* wurtzite AlN (P63mc), Tc on Al's site, charge +1, spin 1/2, about Cs symmetry, nucleus: Tc with 4 N at 1.90 to 2.07 Å, part of the defect and with the most spin: DFT-HSE06 (remark: not checked against measurements) quadrupole coupling constant CQ of ⁹⁹Tc -45.1 MHz, asymmetry of the EFG tensor 0.11
* alpha-Al₂O₃, Tc incorporated on the Al sublattice, charge +2, spin 1, about C1 symmetry, nucleus: Tc with 6 O at 1.85 to 1.99 Å, part of the defect and with the most spin: r2SCAN on HSE06 geometries (remark: not checked against measurements; the sign means little, as η is near 1) quadrupole coupling constant CQ of ⁹⁹Tc 37.6 MHz
* beta-Ga2O3 (C2/m), Tc on Ga's site, charge +1, spin 3/2, on the Ga site with 6 O at a mean 2.00 Å, about Cs symmetry, nucleus: Tc with 6 O at 1.97 to 2.05 Å, part of the defect and with the most spin: r2SCAN on HSE06 geometries (remark: not checked against measurements) quadrupole coupling constant CQ of ⁹⁹Tc -12.8 MHz
* rutile SnO2 (P42/mnm), Tc on Sn's site, charge 0, spin 3/2, about D2h symmetry, nucleus: Tc with 6 O at 2.02 to 2.03 Å, part of the defect and with the most spin: DD-PBE0 on HSE06 geometries (remark: not checked against measurements) quadrupole coupling constant CQ of ⁹⁹Tc -14.4 MHz